Calculated properties

- H interstitial in an amorphous In-Mg mixed oxide (In:Mg = 5:1 by moles of metal), 145-atom cell, configuration 3: r2SCAN + transition-state theory (remark: a learned potential made the glass; the activation energy is too high, to judge by measurements on In-Ga-Zn oxides) log10 of the defect's diffusivity in cm²/s (charge +1, at 100 °C) -17.7, log10 of the defect's diffusivity in cm²/s (charge +1, at 200 °C) -14.1, log10 of the defect's diffusivity in cm²/s (charge +1, at 300 °C) -11.9, log10 of the defect's diffusivity in cm²/s (charge +1, at 400 °C) -10.3
- amorphous In-Ga-Zn-O (In:Ga:Zn = 3:2:1), In atom (bonded to 6 O; 3.81 Å from the defect) at an O vacancy (charge +2; the missing O was bonded to 4 In; nearest metals In at 2.2 Å, In at 2.4 Å, In at 2.5 Å, In at 2.5 Å and In at 3.0 Å): LAK on r2SCAN geometries (remark: such values missed their lab check, which had only other elements; a learned potential made the glass; the sign means little, as η is near 1) quadrupole coupling C_Q of ¹¹⁵In 125 MHz
- hexagonal TaN (tantalum nitride) (space group P-62m), Bi_Ta center, most stable of the symmetry-inequivalent sites: optB86b-vdW on r2SCAN geometries (remark: not checked against measurements; may not be converged with the cell's size) solution energy (against bulk Bi and bulk Ta) 5.08 eV
- amorphous Ga-Zn mixed oxide with a molar Ga-to-Zn ratio of 2:1, O atom (bonded to 1 Ga and 2 Zn; 2.83 Å from the defect) at an O vacancy (charge +2; the missing O was bonded to 2 Ga and 1 Zn; nearest metals Zn at 1.9 Å, Ga at 1.9 Å, Ga at 3.0 Å, Zn at 3.3 Å and Ga at 3.5 Å): r2SCAN (remark: not checked against measurements; a learned potential made the glass; without the cell's charged background, about 0.2 eV higher per unit of positive charge; with the core hole its sign may differ) initial-state O 1s binding-energy shift (relative to its element's mean in the defect-free film) -0.13 eV, initial-state O 1s binding-energy shift (relative to the same atom without the defect) 0.27 eV
- Ni(TMEDA)Cl2* + AlCl2* → Ni(TMEDA)Cl* + AlCl3* on Al-terminated Ni2Al3(10-11), tmeda: tetramethylethylenediamine: r2SCAN+rVV10//rev-vdW-DF2 (remark: this method puts whole depositions too far uphill) reaction energy (each species adsorbed separately) -0.82 eV
- o-ZrO2 (Pca2₁, polar) with 3.12% of O sites vacant and uncompensated, Zr32O62 supercell of a (111) film at 0% biaxial strain, uniform switching path where polar and spacer layers trade places in function: r2SCAN+rVV10 (remark: this method missed its lab check; real films switch at far lower fields) intrinsic coercive field from the path's steepest slope (forward) 11.3 MV/cm, intrinsic coercive field from the path's steepest slope (backward) 7.6 MV/cm
- reaction H2* → 2 H* on Ru(10-15) precovered with 1.8 chd per nm², 1.69 nm² cell, chd: 1,3-cyclohexadiene: RPBE//rev-vdW-DF2 reverse activation barrier from the separately adsorbed products 0.66 eV, energy of the transition state relative to the gas-phase reactant -0.33 eV
- the reaction Mo((CH3)3CN)2(N(CH3)2)2* → Mo(CH3C(CH2)(CH3)N)((CH3)3CN)(N(CH3)2)2* + H* on Mo(321) precovered with 5.4 CH3 per nm², 1.67 nm² cell: rev-vdW-DF2 (remark: the layer rearranges into a higher form than its reference, and a lower one may exist; the search may have missed a lower arrangement of the layer) C-H distance in the transition state (breaking bond) 1.48 Å, magnitude of the transition state's imaginary frequency (rigid slab) 1040 cm-1, net Bader charge on the adsorbate in the transition state -1.86 e, zero-point correction to the forward barrier -0.15 eV
- wurtzite ZnO with Na on 16.7% of the cation sites and B on 16.7% of the cation sites, stress-free, one quasi-random Zn32Na8B8O48 cell: r2SCAN (remark: not checked against measurements) electromechanical coupling kt² 10.2 %
- amorphous In-Ga-Zn oxide (In:Ga:Zn = 1:3:2), Ga atom (neighbours O at 1.84, 1.87, 1.89 and 2.09 Å; H at 1.77 Å; nearest metal Zn at 2.93 Å; 1.77 Å from the defect) at interstitial H (charge -1; as H on metal; nearest metals Ga at 1.8 Å, In at 1.9 Å, Ga at 3.1 Å, Ga at 3.3 Å and Ga at 3.3 Å): r2SCAN ΔSCF (remark: not checked against measurements; a learned potential made the glass; usually not the lowest form at this charge; includes a lasting rearrangement of the glass; without the cell's charged background, about 0.2 eV higher per unit of positive charge) core-level Ga 2p binding-energy shift (relative to its element's mean in the defect-free film) 0.02 eV
- amorphous In-Zn mixed oxide with a molar In-to-Zn ratio of 1:2, H atom (neighbours Zn at 1.73 Å (which has 3 O), In at 1.82 Å (3 O); nearest O at 2.58 and 2.64 Å) at an O vacancy with two H 4.3 Å away (charge 0; as two H on metals; the missing O was bonded to 4 In; the metals nearest to the vacant site are In at 2.2 Å, In at 2.7 Å, In at 2.7 Å, In at 2.9 Å and Zn at 3.0 Å): LAK on r2SCAN geometries (remark: such values missed their lab check, which had only other elements; a learned potential made the glass; includes a lasting rearrangement of the glass) quadrupole coupling C_Q of ²H 0.053 MHz, field-gradient asymmetry η 0.63
- vapor-phase conversion of TiH2F2 and SiH4 into TiH3F and SiH3F by exchange of ligands: transition-state theory with Eckart tunneling on PBE0-D3(BJ)//ωB97X-D3(BJ) (remark: not checked against measurements) log10 of the rate constant in cm³ molecule⁻¹ s⁻¹ (100 °C, high-pressure limit) -25.2, log10 of the rate constant in cm³ molecule⁻¹ s⁻¹ (200 °C, high-pressure limit) -22.1, log10 of the rate constant in cm³ molecule⁻¹ s⁻¹ (300 °C, high-pressure limit) -20.3, log10 of the rate constant in cm³ molecule⁻¹ s⁻¹ (400 °C, high-pressure limit) -19.1
- initially bare Ge(100), with buckled dimers (p(2×2)), then modified (added F: 12.5 per nm²), recoil ejection of GeF from the surface, kick along the outward normal to the group GeF as a whole, which has 2 Ge-Ge and 2 Ge-F bonds to the surface and whose Ge lies 1.73 Å below the highest atom, 1.28 nm² cell at 0 K, one trajectory after a recoil of 5.754 eV: r2SCAN molecular dynamics kinetic energy of the GeF along the normal (at 15.71 fs) 4.76 eV, kinetic energy of the GeF along the normal (at 33.33 fs) 3.20 eV, kinetic energy of the GeF along the normal (at 52.95 fs) 2.77 eV, kinetic energy of the GeF along the normal (at 75.83 fs) 2.46 eV, kinetic energy of the GeF along the normal (at 98.71 fs) 2.10 eV, kinetic energy of the GeF along the normal (at 121.6 fs) 1.78 eV
- tetragonal Ru2Al3 (space group I4/mmm), Li_Al center, most stable of the symmetry-inequivalent sites: RPBE on r2SCAN geometries (remark: not checked against measurements) solution energy (against bulk Li and bulk Al) 1.42 eV
- a (100) superlattice of anatase TiO2 and GeO2, 2 and 1 cation planes in turn, stress-free, space group Imma, the ideal anatase cell's axes: LDA (remark: the same calculation in PBEsol on the r2SCAN+rVV10 structure missed its lab check) optical permittivity along a 5.77, optical permittivity along b 5.77, optical permittivity along c 5.51
- vacant O site with NH introduced, near the interface of amorphous HfO2 on amorphous In2O3, 0.0 Å into the a-HfO2 from interface 1: HISS (remark: one site in one model; a lower state of another sort isn't counted; a lower structure may be missing; the passivant doesn't stay bonded at the defect; the defect moves or rebonds away from this site; its depth differs with its charge; not checked against measurements) passivation reaction energy (negative if exothermic) exchanging atoms with N2 molecules and H2 molecules (Fermi level at mid-gap of amorphous In2O3) -1.25 eV, passivation reaction energy (negative if exothermic) from NH3, releasing H2 (Fermi level at mid-gap of amorphous In2O3) -0.02 eV